Simulation summary

At the r2SCAN level, CuSi2P3 (Imm2) (remark: may be too low, without LO-TO splitting) shows a highest phonon frequency of 528 cm-1. According to r2SCAN+U, NiZnP4O12 (C2/c) (remark: without LO-TO splitting) has a highest zone-center phonon frequency of 1339 cm-1. According to HSE06+SOC, electrons in LaCoAl4 (Pmma) has a highest power factor over relaxation time (300 K) of 7.1 ×10¹⁰ W/(m K² s), a highest power factor over relaxation time (600 K) of 16 ×10¹⁰ W/(m K² s) and a highest power factor over relaxation time (900 K) of 17 ×10¹⁰ W/(m K² s). At the HSE06+SOC level, hole-type charge carriers in Sn5SeS4 (C2/m) shows a highest power factor over relaxation time (with a coefficient of at least 100 microvolt per K, 600 K) of 25 ×10¹⁰ W/(m K² s) and a highest power factor over relaxation time (with a coefficient of at least 100 microvolt per K, 900 K) of 52 ×10¹⁰ W/(m K² s). According to r2SCAN, tetragonal lanthanum oxyfluoride (at 300 K) has a lattice thermal conductivity (a) of 8.3 W/(m K), a lattice thermal conductivity (b) of 8.3 W/(m K) and a lattice thermal conductivity (c) of 4.7 W/(m K). According to r2SCAN, AlAg2BO4 (I-4) (at 300 K) has a cubic forces at classical thermal displacements percent of harmonic of 15, a four phonon percent of heat carrying phonons scattering of 29 and a tunnelling percent of conductivity of 13. According to r2SCAN+rVV10 and r2SCAN, Ga5As3Se3 (Pmm2) (remark: signs depend on the cell's orientation) has a piezoelectric stress coefficient (e15) of -0.23 C/m², a piezoelectric stress coefficient (e24) of -0.13 C/m², a piezoelectric stress coefficient (e31) of -0.16 C/m², a piezoelectric stress coefficient (e32) of 0.00 C/m² and a piezoelectric stress coefficient (e33) of -0.04 C/m². According to HSE06, MgAu2F8 (P21/c) has an electronic permittivity of 2.45, a refractive index of 1.56, a birefringence of 0.177, a reflectance below the gap of 0.048 and an electronic polarisability of 11.9 Å³ per formula unit. At the r2SCAN+rVV10 level, Mg3HgTe4 (magnesium mercury telluride) (P-43m) (at 300 K) shows a frequency below which heat is carried in 100 nm grains (50%) of 48 cm-1 and a frequency below which heat is carried in 100 nm grains (90%) of 86 cm-1. According to r2SCAN+SOC, hole-type charge carriers in pekovite (SrSi2B2O8) (remark: The holes are so heavy that they may hop rather than move in bands, which the calculation assumes) has a Seebeck coefficient at 600 K (doping 1e+18 per cm³) of 858 μV/K, a Seebeck coefficient at 600 K (doping 1e+19 per cm³) of 660 μV/K, a Seebeck coefficient at 600 K (doping 1e+20 per cm³) of 461 μV/K and a Seebeck coefficient at 600 K (doping 1e+21 per cm³) of 262 μV/K. At the r2SCAN+U level, nickel metavanadate (NiV2O6) (C2/m) (remark: without LO-TO splitting) shows a highest zone-center phonon frequency of 944 cm-1. At the r2SCAN+SOC level, Ag2TeSe (Cm) (remark: The undoped crystal's own electrons and holes change the coefficient by 10 μV/K or more up to 10²¹ per cm³ at 300 K, up to 10²¹ at 600 K and up to 10²¹ at 900 K, and the second set's often at heavier doping and lower temperature too. Those values, of which some even have their sign reversed, hang on the overlap, and on giving electrons and holes the same relaxation time. r2SCAN can close a real gap. HSE06 gives these bands no gap) shows a undoped conductivity over relaxation time (300 K) of 86 ×10¹⁸ per Ω m s, a undoped conductivity over relaxation time (600 K) of 86 ×10¹⁸ per Ω m s and a undoped conductivity over relaxation time (900 K) of 88 ×10¹⁸ per Ω m s. According to r2SCAN, orthorhombic indium vanadate has a highest polar longitudinal frequency of 1008 cm-1. According to r2SCAN+rVV10, VAg3Se2S2 (Cmm2) has a rms displacement along one axis at 0 K (Ag) of 0.055 Å, a rms displacement along one axis at 0 K (V) of 0.044 Å, a rms displacement along one axis at 0 K (Se) of 0.049 Å and a rms displacement along one axis at 0 K (S) of 0.056 Å. According to r2SCAN+SOC, hole-type charge carriers in Rb4OBr2 (I4/mmm) (remark: The undoped crystal's own electrons and holes change the coefficient by 10 μV/K or more up to 10¹⁹ per cm³ at 900 K, and the second set's often at heavier doping and lower temperature too. Those values hang on the gap, and on giving electrons and holes the same relaxation time. r2SCAN usually makes a gap too narrow. HSE06 gives these bands a gap of 1.71 eV) has a Seebeck coefficient at 300 K (doping 1e+18 per cm³) of 698 μV/K, a Seebeck coefficient at 300 K (doping 1e+19 per cm³) of 500 μV/K, a Seebeck coefficient at 300 K (doping 1e+20 per cm³) of 302 μV/K and a Seebeck coefficient at 300 K (doping 1e+21 per cm³) of 116 μV/K. According to r2SCAN, NaScS2 (sodium scandium sulfide) (R-3m) has a static dielectric constant of 14.2.